{"compound": "CsRbO6Cl2", "space_group": "R3m", "method": "DFT (PBE)", "remark": "doubtful", "mh* (harmonic average over directions) [m_0]": 4.804}
{"compound": "BaPbSr2Sn4O12", "space_group": "P4/mmm", "method": "DFT (PBEsol)", "remark": "doubtful", "mh* (harmonic average over directions) [m_0]": 1.096}
{"compound": "Hf4ZrSe10", "space_group": "#12", "system": "two-dimensional (2D) nanosheet, 2 layers thick", "method": "r2SCAN+D3(BJ)", "mh* (harmonic average over directions) [m_0]": 0.200}
{"compound": "MgInAlO4", "space_group": "#160", "method": "DFT (PBEsol)", "mh* (harmonic average over directions) [m_0]": 2.551, "GH [GPa]": 67.33, "VRH Young's modulus [GPa]": 178.1, "second-order elastic constant C11 [GPa]": 255.4, "second-order elastic constant C12 [GPa]": 132.2}
{"compound": "WMoO4", "space_group": "Cm", "method": "DFT (PBE)", "mh* (harmonic average over directions) [m_0]": 0.491}
{"compound": "InAlGa2P4", "space_group": "#8", "method": "WC", "mh* (harmonic average over directions) [m_0]": 0.256}
{"compound": "Y3BiO4S2", "space_group": "#38", "method": "DFT (PBE)", "remark": "doubtful", "mh* (harmonic average over directions) [m_0]": 0.951}
{"compound": "Sc3In2N5", "space_group": "Immm", "method": "DFT (PBE)", "mh* (harmonic average over directions) [m_0]": 0.532}